Simulation summary

1. hydroxylated monoclinic ZrO2(001), with 7.5 bridging OH per nm², band of the O-H stretch of OH bonded to Mo and two Zr (one mode per cell) at the reacting site after the step O-H* + MoO2Cl2 → O-MoO2Cl* + HCl, 1.1 nm² cell: r²SCAN+rVV10 (remark: not checked against measurements; the product may have lower forms) infrared intensity (per cell, field normal to the surface) 8.2 km/mol
2. bare Ir(111), band of the symmetric Ir-N stretch of N bonded to two C and two Ir (mixed with the torsion of CH3 bonded to N; motion of the slab's own bonds; one mode per cell) at the reacting site after the step SiMe3* → SiMe2* + Me* (earlier: SiMe3(NMe2) dissociates at its bond to NMe2), 1.0 nm² cell: PBEsol (remark: not checked against measurements; the product may have lower forms) infrared intensity (per cell, field normal to the surface) 0.5 km/mol
3. OH-terminated α-cristobalite SiO₂(101) with 4.9 single Si-OH groups per nm², band of the C-C stretch of CH bonded to two C and Hf (the higher in wavenumber of 2 such; 2 modes per cell) at the reacting site after the step O-Hf(C5H5)(NMe2)(OH)* + H2O → O-Hf(C5H5)(OH)2* + HNMe2 (earlier: HfCp(NMe2)3 binds at O-H and loses NMe2 as HNMe2, then H2O replaces the grafted group's NMe2 with OH, releasing HNMe2), cell area 1.6 nm²: PBEsol (remark: not checked against measurements; the product may have lower forms; rough, from few k-points) infrared intensity (per cell, summed over both in-plane directions) 0.3 km/mol
4. AlN(101̄0) passivated with one NH₂ group on every outermost Al and one H atom on every outermost N, band of the torsion of CH3 bonded to N (mixed with the skeletal bend at Hf bonded to five N; rock of CH3 bonded to N; one mode per cell) at the reacting site after the step N-H* + Hf(NMe2)4 → N-Hf(NMe2)3* + HNMe2, cell area 0.9 nm²: PBEsol (remark: not checked against measurements; the product may have lower forms; less sure, as it couples to atoms that were held; rough, from few k-points) infrared intensity (per cell, summed over both in-plane directions) 24 km/mol